First-principles data

r2SCAN-D4//PBE0-D3(BJ) gives the gas-phase reaction Al(N(CH3)2)2F → Al(N(CH3)2)(CH3N)F + CH3 (remark: not checked against measurements) a ΔH_298K of reaction of 328.4 kJ mol⁻¹.
ωB97M-V//PBE0-D3(BJ) predicts that the gas-phase reaction Ir(cod)Cp → IrCp + cod (cod: 1,5-cyclooctadiene) (remark: not checked against measurements) has a ΔH_298K of reaction of 486.8 kJ mol⁻¹.
PBE0-D3(BJ) gives the gas-phase reaction AlH(CH3)2 → Al(CH3) + CH4 (remark: not checked against measurements) a ΔH_298K of reaction of 106.1 kJ mol⁻¹ and a reaction entropy change, ΔSr, at 298 K and 1 bar of 108 J/(mol K).
PBE0-D3(BJ)//ωB97X-D3(BJ) predicts that gas-phase ligand exchange between AlF3 and BH3 to form AlHF2 and BH2F (remark: not checked against measurements) has a 298 K reaction enthalpy of 10.7 kJ mol⁻¹.
r2SCAN-D4//PBE0-D3(BJ) predicts that the gas-phase reaction AlHBr2 → AlBr2 + H (remark: not checked against measurements) has a ΔH_298K of reaction of 327.0 kJ mol⁻¹.
ωB97M(2)//PBE0-D3(BJ) predicts that the gas-phase reaction W(OEt)6 + NH3 → W(NH2)(OEt)5 + EtOH (remark: not checked against measurements) has a ΔH_298K for the reaction of 52.7 kJ mol⁻¹.
PBE0-D3(BJ) gives the gas-phase reaction ZnH(iBu) → ZnH2 + Me2C=CH2 (remark: not checked against measurements) a ΔH_298K for the reaction of 97.5 kJ mol⁻¹ and a ΔS(298 K, 1 bar) for the reaction of 139 J/(mol K).
optB88-vdW//PBE0-D3(BJ) gives the gas-phase reaction Al(CH3)2Br → Al(CH2)Br + CH4 (remark: not checked against measurements) a ΔH_298K of reaction of 264.9 kJ mol⁻¹.